r2SCAN+rVV10 predicts that Bi2AuTe4 (R-3m) has a heat of formation of -0.13 eV/atom.
r²SCAN gives ZrNb4Si2Sb (I4/mcm) a volume of 17.7 A^3/atom.
r2SCAN+rVV10 gives Ce4Ni3N7 (Immm) a theoretical density of 8.01 g/cm³, an E$_{hull}$ (compound itself excluded from the hull) of 6 meV atom⁻¹, an E$_{coh}$ of 5.87 eV/atom and an electronic DOS g(E$_{F}$) of 0.30 per eV per atom.
r²SCAN predicts that Sr$_{4}$O$_{3}$F$_{2}$ (No. 166) has a heat of formation of -3.35 eV/atom.